First-principles data

zircon-type hafnium(IV) silicate, Ni-for-Hf substitution, net spin 3 μB at charge +1 and 2 μB at charge 0 | HISS (remark: such values missed their lab check) | relaxation energy (charge +1, from the geometry of charge 0) 0.99 eV | Huang Rhys factor (charge +1, from the geometry of charge 0) 20 | effective phonon energy (charge +1, along the +1/0 configuration coordinate) 42 meV | relaxation energy (charge 0, from the geometry of charge +1) 1.04 eV | Huang Rhys factor (charge 0, from the geometry of charge +1) 21 | effective phonon energy (charge 0, along the +1/0 configuration coordinate) 42 meV
h-boron nitride (No. 194), Al-for-B substitution, net spin 1 μB at charge -1 and 0 μB at charge -2 | DD-r²SCAN (remark: one charge is never the lowest (negative U); such values missed their lab check) | relaxation energy (charge -1, from the geometry of charge -2) 1.17 eV | Huang Rhys factor (charge -1, from the geometry of charge -2) 25 | effective phonon energy (charge -1, along the -1/-2 configuration coordinate) 44 meV | relaxation energy (charge -2, from the geometry of charge -1) 1.10 eV | Huang Rhys factor (charge -2, from the geometry of charge -1) 20 | effective phonon energy (charge -2, along the -1/-2 configuration coordinate) 49 meV
rutile (titanium(IV) oxide), Mn-for-Ti substitution, net spin 4 μB at charge -1 and 5 μB at charge -2 | DD-r²SCAN (remark: depends on the cell's size; from an extrapolated curve; such values missed their lab check) | relaxation energy (charge -2, from the geometry of charge -1) 1.15 eV | Huang Rhys factor (charge -2, from the geometry of charge -1) 26
zinc-blende GaP (F-43m), Sn on P's site, net spin 2 μB at charge +1 and 1 μB at charge 0 | DFT-HSE06 (remark: the spin is unsure; such values missed their lab check) | relaxation energy (charge +1, from the geometry of charge 0) 0.18 eV | Huang Rhys factor (charge +1, from the geometry of charge 0) 9.1 | effective phonon energy (charge +1, along the +1/0 configuration coordinate) 18 meV | relaxation energy (charge 0, from the geometry of charge +1) 0.24 eV | Huang Rhys factor (charge 0, from the geometry of charge +1) 10 | effective phonon energy (charge 0, along the +1/0 configuration coordinate) 22 meV
alpha-quartz SiO2 (P3221), S on O's site next to Sn on Si's site, net spin 0 μB at charge 0 and 1 μB at charge -1 | DFT-HSE06 (remark: such values missed their lab check) | relaxation energy (charge 0, from the geometry of charge -1) 1.83 eV | relaxation energy (charge -1, from the geometry of charge 0) 1.70 eV
elemental silicon, Pt–O defect pair (Pt_Si–O_i), net spin 1 μB at charge +1 and 0 μB at charge 0 | DFT-r2SCAN (remark: one charge would lose its carrier to a band; such values missed their lab check) | relaxation energy (charge +1, from the geometry of charge 0) 0.07 eV | Huang Rhys factor (charge +1, from the geometry of charge 0) 4.3 | effective phonon energy (charge +1, along the +1/0 configuration coordinate) 17 meV | relaxation energy (charge 0, from the geometry of charge +1) 0.10 eV | Huang Rhys factor (charge 0, from the geometry of charge +1) 5.0 | effective phonon energy (charge 0, along the +1/0 configuration coordinate) 19 meV
ZnTe (F-43m), interstitial H, net spin 1 μB at charge 0 and 0 μB at charge -1 | DFT-HSE06 (remark: one charge is never the lowest (negative U); from an extrapolated curve; such values missed their lab check) | relaxation energy (charge 0, from the geometry of charge -1) 1.02 eV
4H-carborundum, As–vacancy defect pair (As_Si–V_Si), on the hexagonal site of Si and the quasi-cubic site of Si, net spin 2 μB at charge +1 and 3 μB at charge 0, in a metastable form at charge +1 | DFT-HSE06 (remark: the same atoms are lower as another defect; may be a broken-symmetry spin state; the spin is unsure; such values missed their lab check) | relaxation energy (charge +1, from the geometry of charge 0) 0.27 eV | Huang Rhys factor (charge +1, from the geometry of charge 0) 4.7 | effective phonon energy (charge +1, along the +1/0 configuration coordinate) 46 meV | relaxation energy (charge 0, from the geometry of charge +1) 0.26 eV | Huang Rhys factor (charge 0, from the geometry of charge +1) 4.6 | effective phonon energy (charge 0, along the +1/0 configuration coordinate) 44 meV